Simulation summary

Calculations on an O atom (bonded to 4 Ga; to 2 Ga and 1 Zn without the defect; 2.55 Å from the defect) at interstitial H (charge -1; as H on metal; nearest metals Zn at 1.6 Å, Ga at 2.2 Å, Ga at 2.4 Å, Ga at 2.9 Å and Ga at 3.0 Å) in a-GaZnO (Ga:Zn = 1:1) with DFT-r2SCAN (remark: such values missed their lab check; a learned potential made the glass; usually not the lowest form at this charge; the sign means little, as η is near 1) yield a ¹⁷O C_Q of -2.23 MHz and an EFG asymmetry parameter η of 0.92.